Computed values

BiAuS₂ (space group Pm); r2SCAN+rVV10; theoretical band-gap energy: 1.1 eV
Sr(SeH)I (space group P63mc); r2SCAN+rVV10; theoretical band-gap energy: 3.7 eV